Computed values

a-InGaZnO4 (cooling rate 3 K/ps), O atom (bonded to 1 In, 1 Ga and 1 Zn; 3.10 Å from the defect) at an O vacancy holding one H (charge -1; as H on metal; the missing O was bonded to 2 In and 1 Zn; nearest metals In at 1.8 Å, In at 1.8 Å, Zn at 2.0 Å, Ga at 3.0 Å and Ga at 3.4 Å)
functional: LAK on r2SCAN geometries
remark: such values missed their lab check; a learned potential made the glass; metals trap two of the electrons, and in HSE06 such forms are almost never as stable as charge +1
quadrupole coupling C_Q of ¹⁷O: 3.80 MHz